compound	case	functional	remark	lower limit of log10 of the uptake rate on Ru(0001) over that on HfO2 (150 °C)	lower limit of log10 of the uptake rate on Ru(0001) over that on HfO2 (250 °C)	lower limit of log10 of the uptake rate on Ru(0001) over that on HfO2 (350 °C)	upper limit of log10 of the uptake rate on Ru(0001) over that on HfO2 (150 °C)	upper limit of log10 of the uptake rate on Ru(0001) over that on HfO2 (250 °C)	upper limit of log10 of the uptake rate on Ru(0001) over that on HfO2 (350 °C)
clean Ru(0001) vs. amorphous HfO2 with 6.7 OH/nm²	initial uptake of (benzene)(1,3-cyclohexadiene)ruthenium with no inhibitor, precursor partial pressure 10 Pa	transition-state theory on r2SCAN+rVV10 (no better than guessing on published processes)	this method missed its lab check on sticking probabilities; first steps on ideal surfaces, not a film's selectivity; one patch of a glass that a learned potential made; the limits are for a further step that takes 1 s or no time; this approach missed its lab check on selectivity; uptake on HfO2 may be too low; uptake on Ru(0001) may be too high	6.5	6.5	6.4	11.8	13.2	14.1